Computed values

* (001)-oriented polar orthorhombic Hf0.5Zr0.5O2 (space group Pca2_1) between short-circuited (110)-oriented iridium electrodes, monodomain ordered-alloy ferroelectric 8 cation layers thick, fcc Ir constrained to its in-plane lattice, abrupt interfaces, polarization with respect to Fm-3m fluorite: r2SCAN+rVV10 (remark: this method missed its lab check; includes any change in the interface's bonding) ΔΦ_B for electrons (P away from electrode − P toward electrode) -0.09 eV, change in electron Schottky barrier height on polarization reversal, scaled to a thick film (P away from minus toward the electrode) -0.08 eV, effective screening length of the metal–ferroelectric interface -0.007 Å